First-principles data

Compound; Case; Functional; Remark; Total ionization cross section at an incident electron energy of 10 eV [Å²]; Total ionization cross section at an incident electron energy of 12 eV [Å²]; Total ionization cross section at an incident electron energy of 15 eV [Å²]; Total ionization cross section at an incident electron energy of 20 eV [Å²]; Total ionization cross section at an incident electron energy of 30 eV [Å²]; Total ionization cross section at an incident electron energy of 50 eV [Å²]
gaseous Rh(OAc)3; name: tris(acetato)rhodium; binary-encounter-Bethe (BEB) theory on Hartree-Fock orbitals with an ωB97M-V threshold; "not checked against measurements; its ionization threshold is unsure; Hartree-Fock's electronic state may differ from DFT's"; 0.0756; 0.265; 1.24; 5.26; 13.1; 20.9